Calculated properties

| compound | symmetry | system | theory | result |
|---|---|---|---|---|
| Ga2BN2As | Imm2 | - | DFT-r2SCAN | volume 12.2 Å^3/atom |
| CaCu2Si2N | I4/mmm | - | DFT-HSE06 | bulk modulus 105 GPa |
| Sn2O | #164 | - | DFT-HSE06 | volume 19.3 Å^3/atom |
| Ti3Al2 | R-3m | - | DFT-PBEsol | N(E) within ~0.2 eV of EF 0.923 states/eV per atom; near-EF spin polarization 0.40 %; VRH shear modulus G 49.15 GPa; polycrystalline Young's modulus (Hill) 129.4 GPa; c11 222.1 GPa; c12 90.61 GPa |
| AlTe | R-3m | started as C2/m | PET-OMat-S+D3(BJ) (machine-learned potential) | direction-averaged lattice contribution to the thermal conductivity at 300 K 6.463 W/mK; lattice thermal conductivity perpendicular to the c axis at 300 K 9.240 W/mK; lattice thermal conductivity in the c direction at 300 K 0.908 W/mK; Tr(κL)/3 at 300 K with zero isotopic mass variance 6.720 W/mK |
| Ta3VW4 | Cmmm | - | DFT-r2SCAN | E_f -0.05 eV atom⁻¹ |
| InSbTe3 | Cmc21 | - | HSE06+D3(BJ) | E_f -0.24 eV atom⁻¹ |
| Cd3ZnSeTe3 | #160 | - | DFT-r2SCAN | directional harmonic mean hole mass ⟨1/mh*⟩⁻¹ 0.238 mₑ |